Calculated properties

r2SCAN gives Na2InCr2S6 (C2/m) (remark: the magnetic order is undecided) a net magnetic moment μ of 0.45 Bohr magnetons per atom.

r2SCAN gives PdSiSe (P2_13) a net magnetic moment μ of 0.00 Bohr magnetons per atom.

r²SCAN+rVV10 predicts that Sn3(SO4)2(SeO4)4 (P-3) has a net magnetic moment μ of 0.00 Bohr magnetons per atom.

r2SCAN predicts that ScAl3O6 (R-3) has a net magnetic moment μ of 0.00 Bohr magnetons per atom.

r2SCAN predicts that Mn6Fe4Ge5Si (Cm) has a net magnetic moment μ of 0.00 Bohr magnetons per atom.

r²SCAN+rVV10 gives InGa3Se5 (P1) a net magnetic moment μ of 0.00 Bohr magnetons per atom.

r²SCAN+rVV10 gives SnSe (Cmmm) a net magnetic moment μ of 0.00 Bohr magnetons per atom.

HSE06 gives scheelite-type CaWO4 a net magnetic moment μ of 0.00 Bohr magnetons per atom.

r²SCAN+rVV10 gives ordered InSb0.75As0.25 (P-43m) a net magnetic moment μ of 0.00 Bohr magnetons per atom.

r2SCAN predicts that Li3Ti3Ta5Co8Si8 (Amm2) has a net magnetic moment μ of 0.00 Bohr magnetons per atom.

r2SCAN predicts that BaCaBe4N4 (P4/nbm) has a net magnetic moment μ of 0.00 Bohr magnetons per atom.

r²SCAN+rVV10 predicts that CaGeAs (P21/m) has a net magnetic moment μ of 0.00 Bohr magnetons per atom.